Simulation summary

## ZrCuSiAs in #129
DFT (r2SCAN) results
remark: +1.78 eV on another face
adsorption energy of H less that of Cl by r2SCAN: 1.29 eV